Calculated properties

With r2SCAN with HSE06 band edges, we obtain for Mg on In's site in InSbO4 [P21/c] (in the growth that favours it most) (remark: further charges may be stable) a ΔH_f (E_F = E_VBM + E_g/2) of 1.48 eV.